First-principles data

Ag3InAl2Se6 [I-4] (at 6 GPa) was studied in r2SCAN, where its a-axis lattice constant equals 5.917 angstrom, its c equals 32.27 angstrom, its volumetric mass density equals 5.680 g/cm³, its mean nearest-neighbour distance equals 2.415 angstrom, its shortest In–X distance (X in the first shell) equals 2.540 angstrom and its longest In–X distance (X = first-shell neighbor) equals 2.543 angstrom.

Within r2SCAN, rhombohedral HfSn3S7Se [R3m, #160] is found to have an a-axis lattice constant of 7.457 angstrom, a c of 17.97 angstrom, a volumetric mass density of 4.824 g/cm³ and a mean nearest-neighbour distance of 2.579 angstrom.

Within r2SCAN, orthorhombic La2Au2AlInGa4 [Pmm2, #25] is found to have an a-axis lattice constant of 4.383 angstrom, a unit cell dimension b of 4.398 angstrom, a c of 11.07 angstrom, a volumetric mass density of 8.504 g/cm³ and a mean nearest-neighbour distance of 2.705 angstrom.

Within r2SCAN, NiAg4Al5 [P3m1] is found to have an a-axis lattice constant of 2.880 angstrom, a c of 21.75 angstrom, a volumetric mass density of 6.644 g/cm³ and a mean nearest-neighbour distance of 2.668 angstrom.

Within r2SCAN+D3(BJ), Mo4ReS6Te4 [R3m] (at 2 GPa) is found to have an a-axis lattice constant of 3.279 angstrom, a c of 95.24 angstrom, a volumetric mass density of 7.148 g/cm³, a mean nearest-neighbour distance of 2.482 angstrom, a shortest Mo–X distance (X in the first shell) of 2.401 angstrom and a longest Mo–X distance (X = first-shell neighbor) of 2.696 angstrom.

Within HSE06, trigonal Ga2InPAs2 [P3m1, #156] (+3% isotropic strain within the (0001) plane) is found to have an a-axis lattice constant of 4.187 angstrom, a c of 19.74 angstrom, a volumetric mass density of 4.820 g/cm³, a mean nearest-neighbour distance of 2.471 angstrom, a shortest As–X distance (X in the first shell) of 2.466 angstrom and a longest As–X distance (X = first-shell neighbor) of 2.637 angstrom.

Within r2SCAN, tetragonal SnInO4 [I-4m2, #119] (-2.4% isotropic strain within the (110) plane) is found to have an a-axis lattice constant of 4.083 angstrom, a c of 10.22 angstrom, a volumetric mass density of 5.810 g/cm³, a mean nearest-neighbour distance of 2.056 angstrom, a shortest In–X distance (X in the first shell) of 2.107 angstrom and a longest In–X distance (X = first-shell neighbor) of 2.225 angstrom.

Within HSE06, rhombohedral Be2BO3H [R-3c, #167] (-3% isotropic strain within the (0001) plane) is found to have an a-axis lattice constant of 4.302 angstrom, a c of 24.07 angstrom, a volumetric mass density of 2.010 g/cm³, a mean nearest-neighbour distance of 1.396 angstrom, a shortest Be–X distance (X in the first shell) of 1.456 angstrom and a longest Be–X distance (X = first-shell neighbor) of 1.577 angstrom.

monoclinic C5H5FBrN [P2_1/m, #11] (external pressure of 3 GPa) was studied in HSE06+D3, where its a-axis lattice constant equals 6.321 angstrom, its unit cell dimension b equals 5.637 angstrom, its c equals 7.781 angstrom, its volumetric mass density equals 2.186 g/cm³, its mean nearest-neighbour distance equals 1.187 angstrom and its shortest N–X distance (X in the first shell) equals 1.059 angstrom.

Within PBEsol, orthorhombic TiWMoCo [Imm2, #44] (ε_[010] = +1%, uniaxial) is found to have an a-axis lattice constant of 3.111 angstrom, a unit cell dimension b of 4.295 angstrom, a c of 8.570 angstrom, a volumetric mass density of 11.21 g/cm³, a mean nearest-neighbour distance of 2.632 angstrom and a shortest W–X distance (X in the first shell) of 2.622 angstrom.

orthorhombic Cs4Ag2PBi [Amm2, #38] was studied in HSE06, where its a-axis lattice constant equals 6.849 angstrom, its unit cell dimension b equals 11.48 angstrom, its c equals 8.261 angstrom, its volumetric mass density equals 5.047 g/cm³ and its mean nearest-neighbour distance equals 3.140 angstrom.

Within r2SCAN, SnSi8C [R3m] is found to have an a-axis lattice constant of 3.789 angstrom, a c of 46.89 angstrom, a volumetric mass density of 3.038 g/cm³ and a mean nearest-neighbour distance of 2.249 angstrom.

Within r2SCAN, Sn3Ge12Si [R3m] (+0.8% biaxial strain in the (0001) plane) is found to have an a-axis lattice constant of 4.168 angstrom, a c of 80.50 angstrom, a volumetric mass density of 5.165 g/cm³, a mean nearest-neighbour distance of 2.495 angstrom, a shortest Si–X distance (X in the first shell) of 2.401 angstrom and a longest Si–X distance (X = first-shell neighbor) of 2.571 angstrom.

rhombohedral Mg4Zn3O7 [R-3m, #166] (external pressure of 4 GPa) was studied in r2SCAN, where its a-axis lattice constant equals 2.972 angstrom, its c equals 50.91 angstrom, its volumetric mass density equals 5.186 g/cm³, its mean nearest-neighbour distance equals 2.091 angstrom, its shortest O–X distance (X in the first shell) equals 2.077 angstrom and its longest O–X distance (X = first-shell neighbor) equals 2.125 angstrom.

In3AsSb2 [P-3m1] (P-3m1 order with 33% unlike pairs) was studied in r2SCAN, where its a-axis lattice constant equals 4.166 angstrom, its c equals 10.57 angstrom, its volumetric mass density equals 6.928 g/cm³ and its mean nearest-neighbour distance equals 2.939 angstrom.

orthorhombic La3YBiSb3 [Amm2, #38] was studied in r2SCAN, where its a-axis lattice constant equals 4.598 angstrom, its unit cell dimension b equals 13.00 angstrom, its c equals 9.189 angstrom, its volumetric mass density equals 6.529 g/cm³ and its mean nearest-neighbour distance equals 3.214 angstrom.

Within r2SCAN, Zn3CdHgSeTe4 [Pm] (-3% uniaxial strain along [010]) is found to have an a-axis lattice constant of 7.701 angstrom, a unit cell dimension b of 4.259 angstrom, a c of 18.29 angstrom, a volumetric mass density of 6.159 g/cm³, a mean nearest-neighbour distance of 2.631 angstrom and a shortest Hg–X distance (X in the first shell) of 2.768 angstrom.

PdInF6 [C2/m] was studied in r2SCAN+rVV10, where its a-axis lattice constant equals 5.268 angstrom, its unit cell dimension b equals 8.078 angstrom, its c equals 5.195 angstrom, its volumetric mass density equals 5.199 g/cm³, its mean nearest-neighbour distance equals 1.991 angstrom and its conventional-cell β equals 104.4 degrees.

Within r2SCAN+D3(BJ), Bi2Te3-type In2Te3 [R-3m, #166] (external pressure of 0.5 GPa) is found to have an a-axis lattice constant of 4.257 angstrom, a c of 29.05 angstrom, a volumetric mass density of 6.693 g/cm³, a mean nearest-neighbour distance of 2.926 angstrom, a shortest In–X distance (X in the first shell) of 2.874 angstrom and a longest In–X distance (X = first-shell neighbor) of 3.132 angstrom. In the lab, In2Te3 (fcc, F-43m) at ambient pressure shows a density of 5.78 g/cm³. In the lab, In2Te3 (tetradymite type, R-3m) shows a = 4.27, c = 29.65 Å (high-pressure phase).

monoclinic Y2CoMnCSi2 [Cm, #8] (ε_[001] = -3%, uniaxial) was studied in r2SCAN, where its a-axis lattice constant equals 10.56 angstrom, its unit cell dimension b equals 3.948 angstrom, its c equals 6.548 angstrom, its volumetric mass density equals 5.616 g/cm³, its mean nearest-neighbour distance equals 2.140 angstrom and its shortest Co–X distance (X in the first shell) equals 1.826 angstrom.

Within r2SCAN+D3(BJ), VReTe4 [Cm] (at 4 GPa) is found to have an a-axis lattice constant of 13.47 angstrom, a unit cell dimension b of 3.414 angstrom, a c of 6.141 angstrom, a volumetric mass density of 9.017 g/cm³, a mean nearest-neighbour distance of 2.661 angstrom and an average distance from the Te site to its 3 nearest neighbors of 2.684 angstrom.

C12H12S4 [P21/c] (at 2 GPa) was studied in r2SCAN+D3(BJ), where its a-axis lattice constant equals 6.036 angstrom, its unit cell dimension b equals 13.34 angstrom, its c equals 12.63 angstrom, its volumetric mass density equals 1.860 g/cm³, its mean nearest-neighbour distance equals 1.237 angstrom and its shortest S–X distance (X in the first shell) equals 1.734 angstrom.

Within r2SCAN+rVV10, rhombohedral As2Ga2S3Te3 [R3m, #160] (-1% isotropic strain within the (0001) plane) is found to have an a-axis lattice constant of 3.742 angstrom, a c of 57.11 angstrom, a volumetric mass density of 5.527 g/cm³, a mean nearest-neighbour distance of 2.634 angstrom, a shortest S–X distance (X in the first shell) of 2.432 angstrom and a longest S–X distance (X = first-shell neighbor) of 2.786 angstrom.

Within PBEsol, hexagonal MnNi5 [P-62m, #189] (-2.25% isotropic strain within the (0001) plane) is found to have an a-axis lattice constant of 4.187 angstrom, a c of 4.079 angstrom, a volumetric mass density of 9.340 g/cm³, a mean nearest-neighbour distance of 2.408 angstrom, a shortest Ni–X distance (X in the first shell) of 2.398 angstrom and a longest Ni–X distance (X = first-shell neighbor) of 2.485 angstrom.

orthorhombic Sc3Ga2Al3N8 [Cmm2, #35] was studied in r2SCAN, where its a-axis lattice constant equals 6.481 angstrom, its unit cell dimension b equals 6.490 angstrom, its c equals 9.232 angstrom, its volumetric mass density equals 3.997 g/cm³ and its mean nearest-neighbour distance equals 1.959 angstrom.

monoclinic Li2MnAs2O7 [C2/c, #15] was studied in PBE+U, where its a-axis lattice constant equals 16.17 angstrom, its unit cell dimension b equals 5.165 angstrom, its c equals 9.231 angstrom and its conventional-cell β equals 112.7 degrees.

Within r2SCAN, tetragonal Ti5TaSb2 [P-4m2, #115] (ε_[001] = -1%, uniaxial) is found to have an a-axis lattice constant of 5.218 angstrom, a c of 5.194 angstrom, a volumetric mass density of 7.795 g/cm³, a mean nearest-neighbour distance of 2.676 angstrom, a shortest Ti–X distance (X in the first shell) of 2.597 angstrom and a longest Ti–X distance (X = first-shell neighbor) of 3.263 angstrom.

Within HSE06, LaLuAl2O6 [P-3m1] (at 15 GPa) is found to have an a-axis lattice constant of 3.441 angstrom, a c of 11.22 angstrom, a volumetric mass density of 6.694 g/cm³, a mean nearest-neighbour distance of 1.898 angstrom, a shortest La–X distance (X in the first shell) of 2.301 angstrom and a longest La–X distance (X = first-shell neighbor) of 2.301 angstrom.

tetragonal TaNbCo5Ni [P4/mmm, #123] was studied in r2SCAN, where its a-axis lattice constant equals 3.630 angstrom, its c equals 7.115 angstrom, its volumetric mass density equals 11.11 g/cm³ and its mean nearest-neighbour distance equals 2.541 angstrom.

orthorhombic MgPd3 [Pmmn, #59] (external pressure of 3 GPa) was studied in r2SCAN, where its a-axis lattice constant equals 4.512 angstrom, its unit cell dimension b equals 5.597 angstrom, its c equals 4.749 angstrom, its volumetric mass density equals 9.514 g/cm³, its mean nearest-neighbour distance equals 2.743 angstrom and its shortest Pd–X distance (X in the first shell) equals 2.741 angstrom.

Within HSE06, tetragonal MgZrF6 [P4/mmm, #123] (+2.4% isotropic strain within the (001) plane) is found to have an a-axis lattice constant of 4.164 angstrom, a c of 8.076 angstrom, a volumetric mass density of 2.721 g/cm³, a mean nearest-neighbour distance of 2.017 angstrom and a shortest Mg–X distance (X in the first shell) of 2.082 angstrom.

Within r2SCAN+rVV10, orthorhombic Ti2NbMoS8 [Pmm2, #25] (ε_[100] = -1%, uniaxial) is found to have an a-axis lattice constant of 3.266 angstrom, a unit cell dimension b of 12.17 angstrom, a c of 5.736 angstrom, a volumetric mass density of 3.940 g/cm³, a mean nearest-neighbour distance of 2.424 angstrom and a shortest S–X distance (X in the first shell) of 2.421 angstrom.